Computed values

## Ag1 Au1 Ba1 (No. 187)
r²SCAN results
colour parameter L*: 80
CIE 1976 a* coordinate: -3
CIELAB b*: 4
CIELAB chroma C*: 5